Computed values

Q: What does DFT-PBEsol give for ordered Si0.5Sn0.5 (space group P63mc)?
A: The V/N is 26.9 A^3/atom.

Task: estimate the PET-OMAD-S (machine-learned potential) result for Hf2PbBaO6 (space group P4/mmm) (ε_biax = -2.4% in the (001) plane).
Answer: V/N 13.6 A^3/atom

Q: What does DFT-r2SCAN give for OsRb2Br6 (space group Fm-3m)?
A: The V/N is 32.1 A^3/atom.

Task: estimate the DFT-PBE result for ordered Ge0.2Si0.8C (space group Cm).
Answer: V/N 10.9 A^3/atom